{"formula": "alpha-germanium", "case": "substitutional Cu, q=-1, S=1, approx. C3v, expt. lattice", "xc": "DD-PBE0 on HSE06 geometries", "remark": "the ground state is unsure; probably depends on the cell's size; sensitive to the k-mesh", "spin population summed over all Cu atoms [electrons]": 0.25, "spin population summed over all Ge atoms [electrons]": 1.75}